| Crystal | Theory | Shortest interfacial N–Si bond, adsorbate N to surface Si [Å] | Shortest interfacial N–Mo bond, adsorbate N to surface Mo [Å] | N–H bond length in the adsorbate [Å] |
|---|---|---|---|---|
| NH on Si-terminated tetragonal MoSi2(112) | rev-vdW-DF2 | 1.79 | 2.27 | 1.02 |